Computed values

Within r2SCAN, the Ta9Ir2Cu (10-14) surface (P-3c1, No. 165) is found to have a work function of 4.1 eV.
the Hf2Si (0 1 2) surface (Fddd, No. 70) was studied in r2SCAN, where its work function equals 3.8 eV.
Within PBEsol, the Sc3HfIrPt3BiSb3 (11-20) surface (R3m, No. 160) is found to have a work function of 4.1 eV.
Within r2SCAN, the (11-1) surface of Zr4PtSi4 (P21/c) is found to have a work function of 3.5 eV.
the Mo2Si (3 3 2) surface (I4/mcm, No. 140) was studied in r2SCAN, where its work function equals 4.4 eV.
The (010) surface of Pd2CoSi (Pnma) was studied in r2SCAN, where its work function equals 4.3 eV.
Within r2SCAN, the Lu2NiIn2Sn4 (0 4 1) surface (Cmmm, No. 65) (no spin) is found to have a work function of 3.9 eV.
The (01-18) surface of HfTi3 (R-3m) was studied in r2SCAN, where its work function equals 4.0 eV.
Within r²SCAN+rVV10, the LiGeTe2 (10-14) surface (R-3m, No. 166) is found to have a work function of 5.0 eV.
Within r2SCAN, the (001) surface of Pd2TiO6 (P2/m) is found to have a work function of 7.0 eV.
Within r2SCAN, the (130) surface of Sc4O5 (I4/m) is found to have a work function of 2.2 eV.
Within r2SCAN, the Mn2CuAl3 (3 1 0) surface (C2/m, No. 12) is found to have a work function of 4.5 eV.